Calculated properties

When BaAu2SiS3Se (space group C2) (40% unlike-species pairs, C2 ordering) is calculated with PET-OMat-S (machine-learned potential), the volume per atom is 26.3 Å³ per atom.

When Y4Al5Zn (space group Amm2) (uniaxial strain ∥ [100]: +1%) is calculated with r2SCAN+SOC, the DOS near EF (about ±0.2 eV) is 0.723 states/eV per atom.